- NbMoW2Se8 [Pmm2]: rSCAN (remark: doubtful: it includes the strain energy of another functional's geometry) energy of mixing from NbMo3Se8 and NbW3Se8 in the Pmm2 structure -1.788 meV/atom